Calculated properties

crystal & space group & functional & minimum optical phonon frequency ω_min at the Γ point (imaginary modes negative) [1/cm] \\
\hline
Pb2HfZrO6 & P4/mmm & DFT-PBEsol & -127.6 \\